Calculated properties

Crystal & Symmetry & Case & Theory & Shortest interatomic distance d(Al–As) at the highest stress for pairs that were neighbours before straining [angstrom] & max. Al-As interatomic distance at max. stress (zero-strain neighbor list) [angstrom] \\
\hline
AlAs & F-43m, No. 216 & in hydrostatic tension & DFT (r2SCAN) & 2.85 & 2.85 \\